Calculated properties

Si(100)-(2×1) with every dimer capped by one OH and one H, the OH groups aligned on one side of the row, O atom (in C2HF3O2; bonded to C, and to Si of the surface) of reacted CF3COOH (inserted into a surface Si-Si bond), coverage 0.85 per nm² by r2SCAN+rVV10 (remark: other products may be lower) → bonded O–C distance 1.40 Å, oxygen–silicon bond distance to the surface 1.67 Å, height h above the top non-H atom of the adsorbate-free slab -0.4 Å